MnNi3 [P6_3/mmc] | r²SCAN, from the Fermi surface | average Drude plasma frequency 5.38 eV
HfFeAl [P-62m] | r²SCAN, from the Fermi surface | average Drude plasma frequency 2.63 eV
ordered ZrGe0.125Si0.875 [Cm] | r²SCAN, from the Fermi surface | average Drude plasma frequency 2.73 eV
MoReIr2 [Cmcm] | r²SCAN, from the Fermi surface | average Drude plasma frequency 5.68 eV
HfNiSi [Pnma] | r²SCAN, from the Fermi surface | average Drude plasma frequency 1.11 eV
LaNi2Ru3 [P6/mmm] | r²SCAN, from the Fermi surface | average Drude plasma frequency 4.89 eV
Mn3Al4 [Immm] | r²SCAN, from the Fermi surface | average Drude plasma frequency 3.12 eV
Zr6Tc3Ni13Si7 [R3m] | r²SCAN, from the Fermi surface | average Drude plasma frequency 1.43 eV
Os2Al3 [I4/mmm] | r²SCAN, from the Fermi surface | average Drude plasma frequency 4.45 eV
beta-molybdenum digermanide | r²SCAN, from the Fermi surface | average Drude plasma frequency 2.21 eV
LaRh2Al3 [P6/mmm] | r²SCAN, from the Fermi surface | average Drude plasma frequency 4.37 eV
PrRu2Si2 [Fddd] | r²SCAN, from the Fermi surface | average Drude plasma frequency 3.30 eV
Ta2MnAl3 [R-3m] | r²SCAN, from the Fermi surface | average Drude plasma frequency 2.12 eV
LiTiTa3N5 [C2] | r²SCAN, from the Fermi surface | average Drude plasma frequency 0.88 eV
HfIr3 [Pm-3m] | r²SCAN, from the Fermi surface | average Drude plasma frequency 5.95 eV
LaNi2Rh3 [P6/mmm] | r²SCAN, from the Fermi surface | average Drude plasma frequency 4.67 eV